ZrCu4Al8 (I4/mmm) by DFT-PBE → formation energy from the elements -0.26 eV per atom
Cs2AsP2 (Fmmm) by DFT (r2SCAN) → formation energy from the elements -0.59 eV per atom
TlGeCl3 (R-3) by DFT-PBE → formation energy from the elements -0.96 eV per atom
sodium hexafluoroantimonate(V) (P312) by DFT (r2SCAN) → formation energy from the elements -2.73 eV per atom [observed: NaSbF6 (Fm-3m): formation enthalpy -2060 kJ/mol (298 K)]
Cu2CdSiSe4 (Pmn21) by DFT (r2SCAN) → formation energy from the elements -0.47 eV per atom
Ni2YP2 (I4/mmm) by DFT (r2SCAN) → formation energy from the elements -1.09 eV per atom
Zn5CdSr3O9 (Cc) by DFT-PBEsol → formation energy from the elements -1.85 eV per atom
Pd3CaH (Pm-3m) by DFT (r2SCAN) → formation energy from the elements -0.52 eV per atom